With HSE06 hybrid DFT, we obtain for O_ad on free-standing ML GaS (remark: the same atoms are lower as another defect; such sites, shapes and spins missed their lab check) a height of the O atom above the outermost atomic plane (q = 0) of 0.38 Å, an atomic charge of O by Bader partitioning, total charge 0 of -1.28 e, a total spin magnetisation (q = -1) of 1 Bohr magnetons, a shortest O–S bond length, charge state -1 of 1.59 Å, a height of the O atom above the outermost atomic plane (q = -1) of 0.52 Å and an atomic charge of O by Bader partitioning, total charge -1 of -1.28 e.

With HSE06 hybrid DFT, we obtain for an adatom of O on free-standing monolayer WSe2 (2H) under 2% biaxial compression (remark: the same atoms are lower as another defect; such sites, shapes and spins missed their lab check) a height of the O atom above the outermost atomic plane (q = -1) of 1.66 Å and an atomic charge of O by Bader partitioning, total charge -1 of -1.01 e.

Calculations on an adatom of O on free-standing puckered monolayer SnSe with HSE06 hybrid DFT (remark: the same atoms are lower as another defect; such sites, shapes and spins missed their lab check) yield a height of the O atom above the outermost atomic plane (q = 0) of 0.88 Å, an atomic charge of O by Bader partitioning, total charge 0 of -1.26 e, a total spin magnetisation (q = -1) of 1 Bohr magnetons, a shortest O–Sn bond length, charge state -1 of 1.95 Å, a height of the O atom above the outermost atomic plane (q = -1) of 0.99 Å and an atomic charge of O by Bader partitioning, total charge -1 of -1.27 e.